| Compound | Symmetry | System | Functional | Remark | Result |
|---|---|---|---|---|---|
| Ti4C2SbTe | P-6m2 | - | GGA-PBEsol | - | ρ(300 K) 25.3 uOhm cm |
| Sr2ZnAl | R3m | - | GGA-PBEsol | - | DOS within ~0.2 eV of EF 0.979 states/eV per atom; ⟨vF⟩ 3.305 10⁵ m/s; G_VRH 10.36 GPa; VRH-averaged elastic modulus E 26.51 GPa; single-crystal elastic constant C11 49.78 GPa; single-crystal elastic constant C12 6.74 GPa |
| Sc4PdNi2Cu | R-3m | shear strain of +3% between the [0001] and [1-100] directions | r2SCAN-L | - | DOS within ~0.2 eV of EF 0.672 states/eV per atom |
| BaOCl | C2/m | - | r2SCAN+rVV10 | doubtful | average electron effective mass 1.19 mₑ |
| ScRhGaAl4 | P4/mmm | - | HSE06 hybrid DFT | - | B0 108 GPa |
| RbSnInBr6 | P312 | - | optPBE-vdW | - | hole effective mass mh* harmonically averaged over directions 3.014 mₑ; maximum phonon frequency at Γ (simulation cell) 166.2 cm^-1 |
| Pd4Zn2GaSn | P4/mmm | - | GGA-PBEsol | - | ρ(300 K) 16.7 uOhm cm |
| CuAl2Se4 | P-42m | - | PET-OMAD-S (machine-learned potential) | - | volume 22.6 Å3/atom |